Computed values

C<sub>3</sub>Si<sub>5</sub> in R3m | LDA | enthalpy of formation: 0.05 eV atom⁻¹
GaAlPSb in P-4m2 | r2SCAN | lowest optical-branch frequency at the BZ center (negative for an imaginary mode): 58.41 1/cm | isotropic average of the lattice thermal conductivity tensor at 300 K: 25.85 W m⁻¹ K⁻¹ | lattice thermal conductivity perpendicular to the c axis at 300 K: 29.63 W m⁻¹ K⁻¹ | lattice thermal conductivity parallel to c (300 K): 18.29 W m⁻¹ K⁻¹ | orientation-averaged phonon thermal conductivity at 300 K for isotopically pure material: 26.60 W m⁻¹ K⁻¹
LiNbRhGa in F-43m | PBEsol | conduction-band effective mass: 0.27 mₑ
Sn<sub>2</sub>Pd in Fm-3m | LDA | DOS within ~0.2 eV of E<sub>F</sub>: 0.377 states/eV per atom | mean Fermi velocity ⟨v<sub>F</sub>⟩: 9.715 10⁵ m/s | G<sub>VRH</sub>: 23.96 GPa | Young's modulus (Voigt–Reuss–Hill average): 66.63 GPa | elastic stiffness c11: 137.7 GPa | elastic stiffness c12: 83.10 GPa